First-principles data

## Sn7C6Si (space group R3m, #160)
DFT (LDA) results
remark: doubtful: it includes the strain energy of another functional's geometry
heat of formation: 0.98 eV/atom

## Cr7Sn (space group Pm-3, #200)
DFT (PBEsol) results
heat of formation: 0.21 eV/atom

## BaHSeI (space group P63mc)
LAK results
heat of formation: -1.44 eV/atom

## Lu4Sn3PbO14 (space group R-3m, #166)
DFT (r2SCAN) results
heat of formation: -2.70 eV/atom

## Au3VSSe3 (space group R3m, #160)
DFT (PBEsol) results
heat of formation: -0.24 eV/atom

## PbZnSeTe (space group P2/m)
SOGGA results
heat of formation: -0.29 eV/atom

## WMoIrRh (space group Pmmm)
rev-vdW-DF2 results
heat of formation: -0.25 eV/atom

## Mg2Cd2SSe3 (space group P3m1, #156)
MS1 results
heat of formation: -1.01 eV/atom

## Rb3OsS4 (space group I4/mmm, #139)
DFT (PBEsol) results
heat of formation: -0.52 eV/atom

## Pd2AuCuSn4 (space group P-3m1, #164)
mBEEF results
heat of formation: -0.41 eV/atom

## LuAsSb (space group P4/nmm)
DFT (r2SCAN) results
heat of formation: -0.76 eV/atom

## Sc2Ru4GaTl (space group P4/mmm, #123)
AM05 results
remark: doubtful: it includes the strain energy of another functional's geometry
heat of formation: -0.18 eV/atom

## Pt5Al (space group Cmmm, #65)
hybrid DFT (HSE06) results
heat of formation: -0.58 eV/atom

## ScFeCr2O6 (space group R3)
DFT (PBEsol) results
remark: not the ground state
heat of formation: -2.17 eV/atom

## MgCdHg2Te4 (space group P4mm, #99)
LAK results
remark: doubtful: it includes the strain energy of another functional's geometry
heat of formation: -0.17 eV/atom

## TaAg (space group P4/nmm, #129)
hybrid DFT (HSE06) results
remark: doubtful: it includes the strain energy of another functional's geometry
heat of formation: 0.32 eV/atom

## LaY2RhPd2Ge3 (space group Amm2)
mBEEF results
heat of formation: -1.01 eV/atom

## Zn3Pb5S8 (space group Pm, #6)
DFT (r2SCAN) results
heat of formation: -0.65 eV/atom

## Au3Si (space group Pm-3m)
SCAN results
heat of formation: 0.20 eV/atom

## Sc2AgGa2 (space group P4/mbm)
DFT (LDA) results
remark: doubtful: it includes the strain energy of another functional's geometry
heat of formation: -0.57 eV/atom

## CaHg3STe3 (space group Amm2, #38)
SCAN results
heat of formation: -0.41 eV/atom

## Nb2Mo2AgCu3 (space group P4mm, #99)
PET-OMat-S (machine-learned potential) results
heat of formation: 0.23 eV/atom

## Mg4La4Zn3CdIn4 (space group P-43m, #215)
DFT (r2SCAN) results
heat of formation: -0.39 eV/atom

## Cs2SnCl2At2 (space group I4/mmm, #139)
DFT (r2SCAN) results
heat of formation: -1.59 eV/atom